We ran B2GP-PLYP-D3(BJ)//ωB97X-D3(BJ) on gaseous GaMe2(NH2) (name: amidodimethylgallium) and found that its vertical ionisation energy (VIE) is 9.27 eV.

We ran B2GP-PLYP-D3(BJ)//ωB97X-D3(BJ) on the gas-phase ion-pair formation e⁻ + WO2(NMe2) → WO(NMe2)⁺ + O⁻ + e⁻ (remark: not checked against measurements; a ground state's spin is unsure) and found that its thermochemical threshold at 0 K is 13.32 eV.

We ran ωB97M-V//r2SCAN+rVV10 on the reaction Ru(EtCp)* + H2 → RuH* + EtCpH on amorphous SiO2 with 4.1 OH per nm², carrying the product of O-H* + Ru(EtCp)(dmpd) → O-Ru(EtCp)* + Hdmpd (cell footprint 1.45 nm²) (remark: not checked against measurements; one patch of a glass that a learned potential made; the precursor's own reaction is doubtful; the reference surface isn't in its lowest form; the reference surface relaxed to a lower form; the slab has a lower form) and found that its reaction energy from the separated reactants to the adsorbed products is 0.16 eV.

When CH₃N(CH)CHCH(O)N(CH₃)CH₃* → CH₃N(C)CHCH(O)N(CH₃)CH₃* + H* on Co(0001) is calculated with harmonic transition-state theory on RPBE//rev-vdW-DF2, the log10 of the rate constant of the forward reaction in s⁻¹ at 200 °C is 9.1, the log10 of the rate constant of the forward reaction in s⁻¹ at 300 °C is 9.9, the log10 of the rate constant of the forward reaction in s⁻¹ at 400 °C is 10.4 and the log10 k_b (s⁻¹ per site, unit coverages) at 300 °C is 7.5.